Formula, Symmetry, Case, Theory, Remark, Result
rhombohedral Sc₂CF₂, R3̄m, "sheet, 2L", vdW-DF3-opt1, -, valence band maximum below the vacuum level 5.26 eV
tetragonal Y₂Pd₂In, P4/mbm, "(100) face, 15.3 Å thick film", optB86b-vdW, -, electronic DOS in a window of about ±0.2 eV centered on the Fermi energy 0.625 states/eV per atom
Cu3AsSe4, P-43m, -, r²SCAN, -, unit-cell edge length a 5.556 Å
scheelite-type ScVO₄, -, "W_V center, substituted fraction x = 1/8", mTASK, -, cell spin magnetic moment 1 Bohr magnetons; highest spin moment of any atom 1.049 Bohr magnetons
CaY2Zn2, P4/mbm, -, PET-OMAD-S (machine-learned potential), -, atomic volume 24.8 Å³ per atom
cubic MoO₂, Fm3̄m, -, TASK, -, theoretical energy gap 1.60 eV
orthorhombic LaAlGe₂, Cmcm, "(001) face, 11.8 Å thick film", r²SCAN, -, work function φ 3.61 eV
YPdGe2, C2/m, "Ni substituting for Pd, 1 in 8", r²SCAN, "doubtful: the cells may differ in a second way, such as a distortion that only some of them made, so their differences needn't come from the stated change", substitution energy E_sub 0.27 eV
hexagonal TiCoSi, P6̄2m, "Mg_Co center, substituted fraction x = 1/9", r²SCAN, -, substitution energy E_sub 1.68 eV
orthorhombic Cu₂SnS₃, Imm2, "(010) face, 5.7 Å thick film", HSEsol, -, theoretical energy gap 1.42 eV
cubic Cu₇Zn, Fm3̄m, "Ga_Zn center, substituted fraction x = 1/4", PET-OMat-S (machine-learned potential), -, substitution energy E_sub -0.16 eV
rhombohedral AuCrTe₂, R3̄m, "(101̄0) face, 4.6 Å thick film", PBEsol+DMFT, -, theoretical energy gap 0.00 eV
AlBP2, Pmn21, "(100) surface, 12.1 Å film", r2SCAN+D3(BJ), -, valence band maximum below the vacuum level 5.39 eV
Pd3Cu2In, Cmmm, "(010) surface, 18.5 Å film", r²SCAN, -, average nearest-neighbour interatomic distance 2.600 Å; height difference between the highest and lowest nuclei in the film 16.91 Å; shortest interatomic distance d_min 2.547 Å
Mg6Rh2Pt, P-3m1, "Ni substituting for Rh, 1 in 8", HSE, -, electronic DOS in a window of about ±0.4 eV centered on the Fermi energy 0.264 states/eV per atom
FeSi2, P4/mmm, "Sc substituting for Fe, 1 in 8", PBEsol+SOC, -, electronic DOS in a window of about ±0.4 eV centered on the Fermi energy 0.515 states/eV per atom; cell spin magnetic moment 2.921 Bohr magnetons; highest spin moment of any atom 0.473 Bohr magnetons; largest orbital moment magnitude on any atom 0.007 Bohr magnetons